Calculated properties

Formula; Space group; Functional; Result
Co₂RuIr₉; P4/mmm; r²SCAN; "plasma frequency 4.11 eV; rms Fermi velocity 3.16 ×10⁵ m/s; resistivity times mean free path 10.4 ×10⁻¹⁶ Ω m²; lowest plasma frequency 3.53 eV; highest plasma frequency 4.37 eV; resistivity times mean free path along best axis 9.42 ×10⁻¹⁶ Ω m²"
Sc3PdS; Cmcm; r²SCAN; "colour CIELAB (L*) 70; colour CIELAB (a*) 7; colour CIELAB (b*) 13; colour CIELAB (C*) 15"